DFT results

Ag₅NO₄Se (P4/nmm)
functional: MACE-MPA-0 (machine-learned potential)
bulk modulus K: 52 GPa

massicot (plumbous oxide), 2 GPa
functional: r²SCAN+D3(BJ)
electron band mass: 0.30 m₀

Cu₄Al₂InBS₈ (C2)
functional: SCAN
directional harmonic mean hole mass ⟨1/mh*⟩⁻¹: 0.923 m₀

KAgCl₃ (R3̄c)
functional: OFR2
remark: doubtful: it includes the strain energy of another functional's geometry
formation energy per atom: -1.18 eV per atom